## baddeleyite-type TiO2 in P21/c, Hf substituting for Ti, 1 in 8
DFT-PBEsol results
length of lattice vector a: 4.825 Å
b lattice parameter: 4.904 Å
lattice parameter c: 5.048 Å
mean distance between the dopant and its 7 nearest neighbours: 2.090 Å
per-atom volume change ΔV/V_0: 2.562 %

## AlCu(11-20) in R-3m, film 8.2 angstroms in thickness
DFT (LDA) results
remark: doubtful: it includes the strain energy of another functional's geometry
surface energy σ: 1.43 J/m2

## zincblende Sn0.5Ge0.5
DFT-r2SCAN results
bulk modulus B: 55 GPa

## HgMgTe3Zn in P3m1, neutral Va_Hg center, 24-atom host supercell, chemical potentials taken from the elemental phases
DFT-PBEsol results
remark: doubtful
formation energy: 1.71 eV

## BiSb3Se3Te3 in Cm, freestanding sheet, 2 ML
HSE06@PBE results
remark: doubtful
IP: 4.72 eV

## sinoite (disilicon dinitride oxide), neutral Va_N center, 30-atom host supercell, chemical potentials taken from the elemental phases
AM05 results
remark: doubtful: it includes the strain energy of another functional's geometry
formation energy: 5.60 eV

## AlF12Y3 in Im-3m
DFT-PBEsol results
formation enthalpy: -3.92 eV/atom

## Co3GeSi2Ti3 in P-6
MACE-MPA-0 (machine-learned potential) results
Voigt–Reuss–Hill shear modulus: 75.17 GPa
VRH-averaged elastic modulus E: 198.8 GPa
highest phonon frequency at q = 0 for the cell used in the calculation: 409.5 1/cm
ΔE_mix vs. P-62m TiCoGe and P-62m TiCoSi: 0.140 meV per atom
Hill-averaged Poisson ratio: 0.322
v_L (polycrystal): 6.765 km/s

## Al2As3Ga, (010)-oriented film, ~12 Å thick ({110} of the parent cubic lattice), outermost As replaced by P
HSE06@PBE results
calculated direct band gap: 2.169 eV

## LiO4Ti2 in Imm2, H_O center (site 3 of 4), substitution level 1/20
DFT-r2SCAN results
length of lattice vector a: 3.824 Å
b lattice parameter: 4.046 Å
lattice parameter c: 8.974 Å
mean distance between the dopant and its 5 nearest neighbours: 2.078 Å
per-atom volume change ΔV/V_0: 0.193 %

## InGaPAs in Cm, Hf substituting for In (next to 3 As and 1 P), 12.5% Hf
DFT-PBEsol results
remark: doubtful: the moment doesn't fit the electron count, so bands are partly filled on this k-mesh
cell spin magnetic moment: 0.778 μ_B
maximum site-projected spin moment: 0.198 μ_B

## HfSSe in C2/m
r²SCAN+D3(BJ) results
calculated direct band gap: 0.943 eV